DFT results

Within DFT (r2SCAN), YSc3Cu4Si4 (C2/m) (remark: doubtful: the cell and its end members may not have kept one structure) is found to have a mixing enthalpy with respect to P63/mmc YCuSi and P63/mmc ScCuSi of 10.3 meV/atom.